DFT results

A nitrogen interstitial in monoclinic ZrO<sub>2</sub> in P2<sub>1</sub>/c (charge 0, spin 1/2, about C1 symmetry, nucleus: Zr with 7 O at 2.08 to 2.32 Å and 1 N at 2.22 Å, 2.22 Å from the atom with the most spin) was studied in PBEsol on HSE06 geometries (remark: this charge is never the stable one; the isotropic part is numerically unsure by about 3 MHz; the isotropic part lacks core polarization), where its ⁹¹Zr Fermi contact term A<sub>iso</sub> equals 5.82 MHz.